Calculated properties

Crystal, Case, Theory, Remark, Configuration coordinate displacement ΔQ for the 0/-1 transition [amu^½ Å], Largest shift in atomic position between the relaxed 0 and -1 charge states [Å]
m-HfO2, "As-on-O substitution (As_O), O site surrounded by 3 Hf atoms averaging 2.08 Å away, m_tot(q = 0) = 1 μB, m_tot(q = -1) = 0 μB", HISS, one charge is never the lowest (negative U), 2.41, 0.15